Computed values

Compound, Space group, System, Functional, Remark, Electronic density of states near the Fermi level (within about 0.4 eV) [states/eV per atom]
W3ReSe8 (tungsten rhenium selenide), No. 44, "Se-site S (site 4 of 4), 1 of 16 replaced", DFT (r2SCAN), -, 0.168
L12 TiPd3, -, "Ti-site Li, 1 of 8 replaced", hybrid DFT (HSE06), "doubtful: the average over energy may be far from the value at the Fermi level itself, and can even change the other way", 0.169
Mn-Ga compound Mn2Ga, No. 139, -, DFT (LDA), -, 0.967
LaB2C, No. 166, "neutral La vacancy (3-fold site), 48 atoms per supercell", DFT-PBEsol, -, 0.308
Nb4N5 (niobium nitride), No. 87, -, optB86b-vdW, -, 0.244
Cu-Al compound CuAl7, No. 123, -, DFT (LDA), doubtful, 0.347
Ta-Mo-Rh compound Ta2MoRh9, No. 123, -, hybrid DFT (HSE06), -, 0.431
Zr4MoGe3, I4/mcm, -, DFT (LDA), -, 0.650